Simulation summary

Q: What does AM05 give for ScPtCo2 (P4/mmm) (at 10 GPa) (remark: doubtful: the run may have ended in a false, metastable or unconverged electronic or spin state)?
A: The magnetic moment is 0.00 μB per atom.

Task: estimate the rev-vdW-DF2 result for MgMnIn2F6 (Fm-3m, no. 225).
Answer: magnetic moment 0.50 μB per atom

Task: estimate the HSE06 result for Cs2SrMnBr6 (Fm-3m).
Answer: magnetic moment 0.50 μB per atom

Q: What does MS1 give for NiPdSb (F-43m, no. 216) (using the AuNiSb cell parameters)?
A: The magnetic moment is 0.00 μB per atom.